Calculated properties

r2SCAN on HSE06 geometries predicts that Si on C's site next to a vacancy of C in 4H-SiC in P63mc (4H polytype, charge -1, spin 1/2, on the quasi-cubic site of C and the quasi-cubic site of C, about C1 symmetry) has a net spin magnetization summed over all C sites of 0.28 electrons and a net spin magnetization summed over all Si sites of 0.72 electrons.